{"formula": "Mn2Si", "sg": "Pnma", "xc": "DFT-r2SCAN", "intraband plasma frequency [eV]": 2.85, "root-mean-square Fermi velocity [×10⁵ m/s]": 2.92, "ρ0 × λ [×10⁻¹⁶ Ω m²]": 19.4, "smallest principal plasma frequency [eV]": 2.43, "maximum plasma energy ħω_p [eV]": 3.47, "resistivity × MFP along the best axis [×10⁻¹⁶ Ω m²]": 13.9}
{"formula": "GaNi3Zr2", "sg": "P63/mmc", "xc": "DFT-r2SCAN", "intraband plasma frequency [eV]": 3.03, "root-mean-square Fermi velocity [×10⁵ m/s]": 2.69, "ρ0 × λ [×10⁻¹⁶ Ω m²]": 15.5, "smallest principal plasma frequency [eV]": 2.93, "maximum plasma energy ħω_p [eV]": 3.22, "resistivity × MFP along the best axis [×10⁻¹⁶ Ω m²]": 15.3}
{"formula": "Sn3Ga2", "sg": "R-3c", "xc": "DFT-r2SCAN", "intraband plasma frequency [eV]": 6.36, "root-mean-square Fermi velocity [×10⁵ m/s]": 8.92, "ρ0 × λ [×10⁻¹⁶ Ω m²]": 11.7, "smallest principal plasma frequency [eV]": 6.18, "maximum plasma energy ħω_p [eV]": 6.71, "resistivity × MFP along the best axis [×10⁻¹⁶ Ω m²]": 11.0}
{"formula": "In2Pt2Mg", "sg": "Pmmn", "xc": "DFT-r2SCAN", "intraband plasma frequency [eV]": 6.39, "root-mean-square Fermi velocity [×10⁵ m/s]": 8.79, "ρ0 × λ [×10⁻¹⁶ Ω m²]": 11.0, "smallest principal plasma frequency [eV]": 5.57, "maximum plasma energy ħω_p [eV]": 7.03, "resistivity × MFP along the best axis [×10⁻¹⁶ Ω m²]": 9.21}
{"formula": "Ga2ZnCa5", "sg": "I4/mcm", "xc": "DFT-r2SCAN", "intraband plasma frequency [eV]": 2.32, "root-mean-square Fermi velocity [×10⁵ m/s]": 3.11, "ρ0 × λ [×10⁻¹⁶ Ω m²]": 30.3, "smallest principal plasma frequency [eV]": 2.14, "maximum plasma energy ħω_p [eV]": 2.66, "resistivity × MFP along the best axis [×10⁻¹⁶ Ω m²]": 25.1}
{"formula": "PtMg2SrGe", "sg": "I4mm", "xc": "DFT-r2SCAN", "intraband plasma frequency [eV]": 4.51, "root-mean-square Fermi velocity [×10⁵ m/s]": 6.69, "ρ0 × λ [×10⁻¹⁶ Ω m²]": 18.4, "smallest principal plasma frequency [eV]": 3.32, "maximum plasma energy ħω_p [eV]": 6.24, "resistivity × MFP along the best axis [×10⁻¹⁶ Ω m²]": 10.9}
{"formula": "L21 GaFeNi2", "xc": "DFT-r2SCAN", "intraband plasma frequency [eV]": 6.45, "root-mean-square Fermi velocity [×10⁵ m/s]": 4.38, "ρ0 × λ [×10⁻¹⁶ Ω m²]": 6.89, "spin polarization of the current [%]": 64}
{"formula": "SnIr5Mg2B2", "sg": "P4/mbm", "xc": "DFT-r2SCAN", "intraband plasma frequency [eV]": 3.73, "root-mean-square Fermi velocity [×10⁵ m/s]": 7.58, "ρ0 × λ [×10⁻¹⁶ Ω m²]": 28.2, "smallest principal plasma frequency [eV]": 3.07, "maximum plasma energy ħω_p [eV]": 4.80, "resistivity × MFP along the best axis [×10⁻¹⁶ Ω m²]": 17.7}